Simulation summary

Crystal; Case; Theory; Zero-point correction to the reaction energy (from the separated reactants to the product) [eV]
bare Ge(111), with adatoms and rest atoms (2×2); etch step Cl2(g) → 2 Cl (each on 1 Ge) (Cl2 breaking its Cl-Cl bond), 1.66 nm² surface cell; r2SCAN+rVV10; 0.03